Computed values

According to HISS, a three-N-backbonded Ga dangling bond plus NH2 near the interface between Si3N4 and the polar faces of GaN (Ga-face GaN(0001)/Si3N4, interface no. 1, 0.6 Å on the GaN side) (remark: one site in one model; the defect moves or rebonds away from this site; the site was built around H, so may be tight; a lower structure may be missing; the passivant also bonds to other atoms; its depth differs with its charge; not checked against measurements) has a binding energy (positive if bound) relative to a free NH2 radical (Fermi level at the CBM of GaN) of 3.36 eV.